r²SCAN, from the optical spectrum run on AlMnTh (space group No. 74) finished: Drude plasma frequency = 3.68 eV
r2SCAN meta-GGA run on Zr3Y2Si4 (space group No. 92), (302) face finished: surface energy = 1.78 J/m2